Formula, Symmetry, System, Theory, Remark, Result, experiment
hafnium orthosilicate (HfSiO4), "Cmmm, #65", at a pressure of 1.5 GPa, GGA-PBEsol, -, wavenumber of the lowest-lying optical phonon at the Brillouin zone centre (negative if imaginary) 136.9 cm⁻¹; mean electronic dielectric constant ε_∞ 4.313, HfSiO4 (phase not stated) at ambient pressure: electronic permittivity = 3.8
TiCo2, "Fd-3m, #227", in the ZrCo2 lattice, r²SCAN, doubtful, wavenumber of the lowest-lying optical phonon at the Brillouin zone centre (negative if imaginary) 112.4 cm⁻¹, -
2H-SiC, P63mc, -1.5% uniaxial strain along [0001], PET-OMAD-S (machine-learned potential), -, wavenumber of the lowest-lying optical phonon at the Brillouin zone centre (negative if imaginary) 252.1 cm⁻¹, -
barium aluminum tantalate (Ba2AlTaO6), "P4/mmm, #123", -, DFT-LDA, -, wavenumber of the lowest-lying optical phonon at the Brillouin zone centre (negative if imaginary) 111.7 cm⁻¹, -
orthorhombic BTO, -, -2.4% biaxial strain parallel to (001), GGA-PBEsol, -, wavenumber of the lowest-lying optical phonon at the Brillouin zone centre (negative if imaginary) 165.1 cm⁻¹; mean electronic dielectric constant ε_∞ 6.181; mean long-wavelength refractive index 2.486, "unstrained BaTiO3 (P4mm): electronic permittivity = 5.76 (approximate, square of visible refractive index 2.4); unstrained BaTiO3 (orthorhombic, Amm2): refractive index = 2.395 (at 589 nm, least principal value)"
WMoS4, -, "sheet, +1% uniaxial strain in its plane, at right angles to a shortest lattice vector", GFN1-xTB (tight binding), -, wavenumber of the lowest-lying optical phonon at the Brillouin zone centre (negative if imaginary) 115.5 cm⁻¹, -
Pt3Au5, "P4mm, #99", -, PET-OMat-S (machine-learned potential), -, wavenumber of the lowest-lying optical phonon at the Brillouin zone centre (negative if imaginary) 23.52 cm⁻¹, -
WMoS2Se2, P-6m2, -1.5% biaxial strain in the (0001) plane, PBE+D3(BJ), -, wavenumber of the lowest-lying optical phonon at the Brillouin zone centre (negative if imaginary) 34.03 cm⁻¹, -
Sr2HfSnO6, "I4/m, #87", -, GGA-PBEsol, -, wavenumber of the lowest-lying optical phonon at the Brillouin zone centre (negative if imaginary) -73.61 cm⁻¹; mean electronic dielectric constant ε_∞ 4.264; mean long-wavelength refractive index 2.065; birefringence (n_e − n_o) 0.031, -
PtNiCu2Al4, Pmmm, -, GGA-PBEsol, -, wavenumber of the lowest-lying optical phonon at the Brillouin zone centre (negative if imaginary) 80.32 cm⁻¹, -
NbGa3, I4/mmm, -, GGA-PBE, -, wavenumber of the lowest-lying optical phonon at the Brillouin zone centre (negative if imaginary) 81.59 cm⁻¹, -
Ga8Te2Se5S, P3m1, -, PET-MAD-S 1.6+D3(BJ) (machine-learned potential), -, wavenumber of the lowest-lying optical phonon at the Brillouin zone centre (negative if imaginary) 12.91 cm⁻¹, -